Calculated properties

formula  system  functional  vertical rise Δz of Ga at 13.94 fs [Å]  vertical rise Δz of Ga at 25.76 fs [Å]  vertical rise Δz of Ga at 41.8 fs [Å]  vertical rise Δz of Ga at 59.58 fs [Å]  vertical rise Δz of Ga at 75.15 fs [Å]  vertical rise Δz of Ga at 95.26 fs [Å]
bare In0.5Ga0.5As(110)  recoil ejection of Ga from the surface, kick along the outward normal to the Ga atom, which has 3 Ga-As bonds to the surface and lies 0.84 Å below the highest atom, 1.46 nm² cell at 0 K, one trajectory after a recoil of 6.373 eV  r²SCAN molecular dynamics  0.57  1.02  1.55  2.08  2.53  3.06